DFT results

1. SnAgSb (space group F-43m, cubic): DFT (PBEsol) lattice constant a 6.732 Å, density 7.584 g/cm³, mean distance to the nearest neighbour 2.915 Å
2. PbClI (space group P3m1): r2SCAN+rVV10 lattice constant a 4.461 Å, lattice constant c 6.292 Å, density 5.660 g/cm³, mean distance to the nearest neighbour 3.023 Å, mean distance from I to its 3 nearest neighbours 3.223 Å
3. Sb2Se2Te (space group C2/m, monoclinic): r2SCAN+D3(BJ) lattice constant a 7.128 Å, lattice constant b 4.110 Å, lattice constant c 10.13 Å, density 6.090 g/cm³, mean distance to the nearest neighbour 2.872 Å, mean distance from Te to its 6 nearest neighbours 3.142 Å
4. PbAg2S3 (space group Cmc21, orthorhombic): r2SCAN meta-GGA lattice constant a 12.52 Å, lattice constant b 7.182 Å, lattice constant c 6.806 Å, density 5.635 g/cm³, mean distance to the nearest neighbour 2.520 Å, mean distance from Pb to its 4 nearest neighbours 2.561 Å
5. SrYPt2Ga2 (space group P-3m1): r2SCAN meta-GGA lattice constant a 4.400 Å, lattice constant c 7.877 Å, density 8.878 g/cm³, mean distance to the nearest neighbour 2.761 Å
6. Sn2PtSSe5 (space group P3m1): r2SCAN+rVV10 lattice constant a 3.757 Å, lattice constant c 17.67 Å, density 6.606 g/cm³, mean distance to the nearest neighbour 2.620 Å, shortest distance from Pt to its first shell of neighbours 2.454 Å, longest distance from Pt to its first shell of neighbours 2.508 Å
7. Si2C3 (space group C2/m, monoclinic): HSE06 hybrid DFT lattice constant a 15.57 Å, lattice constant b 2.998 Å, lattice constant c 4.377 Å, density 3.122 g/cm³, mean distance to the nearest neighbour 1.722 Å, β of the conventional cell 106.2 °
8. SrCsCO3F (space group P-6m2, hexagonal), +1.5% biaxial strain parallel to (11-20): r2SCAN meta-GGA lattice constant a 5.411 Å, lattice constant c 5.018 Å, density 3.960 g/cm³, mean distance to the nearest neighbour 1.893 Å, shortest distance from C to its first shell of neighbours 1.288 Å, longest distance from C to its first shell of neighbours 1.292 Å
9. Mo5V3 (space group P4/mmm, tetragonal), -1.5% biaxial strain parallel to (001): r2SCAN meta-GGA lattice constant a 3.037 Å, lattice constant c 12.45 Å, density 9.145 g/cm³, mean distance to the nearest neighbour 2.645 Å, shortest distance from V to its first shell of neighbours 2.638 Å, longest distance from V to its first shell of neighbours 2.653 Å
10. Hf3CN2 (space group Immm, orthorhombic): r2SCAN meta-GGA lattice constant a 3.229 Å, lattice constant b 4.556 Å, lattice constant c 9.704 Å, density 13.39 g/cm³, mean distance to the nearest neighbour 2.270 Å
11. Ta2AlScO8 (space group P2/m, monoclinic): r2SCAN meta-GGA lattice constant a 4.635 Å, lattice constant b 3.061 Å, lattice constant c 9.366 Å, density 7.022 g/cm³, mean distance to the nearest neighbour 1.962 Å, β of the conventional cell 91.12 °
12. Ag6TeO6 (space group R-3): r2SCAN meta-GGA lattice constant a 10.26 Å, lattice constant c 6.114 Å, density 7.782 g/cm³, mean distance to the nearest neighbour 2.053 Å
13. Ga2PtRh3 (space group P2/m, monoclinic), +2% biaxial strain parallel to (001): r2SCAN meta-GGA lattice constant a 4.627 Å, lattice constant b 2.908 Å, lattice constant c 6.449 Å, density 12.46 g/cm³, mean distance to the nearest neighbour 2.558 Å, shortest distance from Pt to its first shell of neighbours 2.626 Å
14. alpha-Sn, -1% biaxial strain parallel to (111): r2SCAN meta-GGA lattice constant a 6.536 Å, density 5.650 g/cm³, mean distance to the nearest neighbour 2.827 Å, shortest distance from Sn to its first shell of neighbours 2.827 Å, longest distance from Sn to its first shell of neighbours 2.840 Å, strain normal to the (111) plane 0.510 %; vs measured: unstrained Sn (α (gray tin), diamond, Fd-3m): a = 6.5 Å (286 K); unstrained Sn (α, Fd-3m): density = 5769 kg/m³ (293 K)
15. wurtzite CdS (space group P63mc), -2% uniaxial strain along [11-20]: r2SCAN meta-GGA lattice constant a 4.177 Å, lattice constant c 6.805 Å, density 4.737 g/cm³, mean distance to the nearest neighbour 2.541 Å, shortest distance from S to its first shell of neighbours 2.541 Å, longest distance from S to its first shell of neighbours 2.549 Å; vs measured: unstrained CdS (P63mc): density = 4.87 g/cm³; unstrained CdS (hexagonal, P63mc): a = 4.136, c = 6.714 Å (300 K)
16. Al2W (space group Cmcm, orthorhombic), at 1.5 GPa: r2SCAN meta-GGA lattice constant a 3.700 Å, lattice constant b 13.15 Å, lattice constant c 3.668 Å, density 8.852 g/cm³, mean distance to the nearest neighbour 2.612 Å, shortest distance from W to its first shell of neighbours 2.626 Å
17. BiBaCs (space group P4/nmm, tetragonal): HSE06 hybrid DFT lattice constant a 6.076 Å, lattice constant c 9.084 Å, density 4.746 g/cm³, mean distance to the nearest neighbour 3.648 Å, mean distance from Ba to its 4 nearest neighbours 3.547 Å
18. HfSnS2Se2 (space group Cm): r2SCAN+D3(BJ) lattice constant a 13.73 Å, lattice constant b 3.707 Å, lattice constant c 6.517 Å, density 5.851 g/cm³, mean distance to the nearest neighbour 2.578 Å, β of the conventional cell 117.3 °
19. SnAg4Sb (space group P4mm, tetragonal): DFT (PBEsol) lattice constant a 4.202 Å, lattice constant c 6.804 Å, density 9.289 g/cm³, mean distance to the nearest neighbour 2.803 Å
20. Al3Ti6C2N (space group Cm, monoclinic), +2.4% biaxial strain parallel to (010): r2SCAN meta-GGA lattice constant a 5.366 Å, lattice constant b 8.991 Å, lattice constant c 7.242 Å, density 3.984 g/cm³, mean distance to the nearest neighbour 2.297 Å, shortest distance from C to its first shell of neighbours 2.093 Å
21. zinc-blende BeSe (space group F-43m, cubic), -1.2% biaxial strain parallel to (111): r2SCAN meta-GGA lattice constant a 5.134 Å, density 4.319 g/cm³, mean distance to the nearest neighbour 2.218 Å, shortest distance from Se to its first shell of neighbours 2.218 Å, longest distance from Se to its first shell of neighbours 2.237 Å, strain normal to the (111) plane 0.468 %; vs measured: unstrained BeSe (sphalerite, F-43m): a = 5.13 Å, density = 4.315 g/cm³
22. MoS3 (space group Imma, orthorhombic), -2% biaxial strain parallel to (001): r2SCAN meta-GGA lattice constant a 6.693 Å, lattice constant b 7.894 Å, lattice constant c 5.767 Å, density 4.188 g/cm³, mean distance to the nearest neighbour 2.220 Å, shortest distance from Mo to its first shell of neighbours 2.315 Å
23. Ga2MgGeN4 (space group I-42m, tetragonal), -0.5% uniaxial strain parallel to [001]: HSE06 hybrid DFT lattice constant a 4.580 Å, lattice constant c 8.765 Å, density 5.281 g/cm³, mean distance to the nearest neighbour 1.909 Å, shortest distance from Mg to its first shell of neighbours 2.060 Å, longest distance from Mg to its first shell of neighbours 2.060 Å
24. PtSnS4 (space group P-3m1, trigonal), at 0.5 GPa: r2SCAN+D3(BJ) lattice constant a 3.594 Å, lattice constant c 10.98 Å, density 5.974 g/cm³, mean distance to the nearest neighbour 2.473 Å, shortest distance from Sn to its first shell of neighbours 2.550 Å, longest distance from Sn to its first shell of neighbours 2.550 Å
25. Al3InP2As2 (space group R3m, rhombohedral), +2% biaxial strain parallel to (0001): r2SCAN meta-GGA lattice constant a 4.100 Å, lattice constant c 38.99 Å, density 3.577 g/cm³, mean distance to the nearest neighbour 2.427 Å, shortest distance from P to its first shell of neighbours 2.358 Å, longest distance from P to its first shell of neighbours 2.533 Å
26. SnRaF6 (space group R-3, rhombohedral): r2SCAN meta-GGA lattice constant a 7.539 Å, lattice constant c 7.532 Å, density 6.165 g/cm³, mean distance to the nearest neighbour 2.087 Å, mean distance from F to its nearest neighbour 1.975 Å
27. AsF3 (space group Pna21): r2SCAN+D3(BJ) (remark: doubtful) lattice constant a 6.807 Å, lattice constant b 5.064 Å, lattice constant c 7.186 Å
28. CaRh2GaGe (space group I4mm): r2SCAN meta-GGA lattice constant a 4.190 Å, lattice constant c 10.24 Å, density 7.172 g/cm³, mean distance to the nearest neighbour 2.591 Å
29. NiPtCo4 (space group P6/mmm, hexagonal), at 3 GPa: r2SCAN meta-GGA lattice constant a 4.026 Å, lattice constant c 4.964 Å, density 11.67 g/cm³, mean distance to the nearest neighbour 2.377 Å, shortest distance from Co to its first shell of neighbours 2.324 Å, longest distance from Co to its first shell of neighbours 2.659 Å
30. BiInMg (space group F-43m, cubic): r2SCAN meta-GGA lattice constant a 7.057 Å, density 6.579 g/cm³, mean distance to the nearest neighbour 3.056 Å
31. PbIn2CaBr6 (space group R3, rhombohedral), -3% uniaxial strain parallel to [0001]: r2SCAN meta-GGA lattice constant a 8.101 Å, lattice constant c 19.26 Å, density 4.353 g/cm³, mean distance to the nearest neighbour 2.987 Å, shortest distance from Pb to its first shell of neighbours 3.017 Å, longest distance from Pb to its first shell of neighbours 3.028 Å
32. Ru2HfY (space group P4/mmm, tetragonal): r2SCAN meta-GGA lattice constant a 3.288 Å, lattice constant c 6.702 Å, density 10.76 g/cm³, mean distance to the nearest neighbour 2.828 Å, mean distance from Ru to its 13 nearest neighbours 3.013 Å